DD-RSH-CAM run on α-As2Te3 (space group C2/m), Zn_As defect, Wyckoff position 4i, 6-fold coordinated by Te, average bond length 2.88 Å finished: nearest-neighbour distance d_NN of Zn (neighbour: Te), charge -1 = 2.66 Å, Zn off-site displacement, q = -1 = 0.66 Å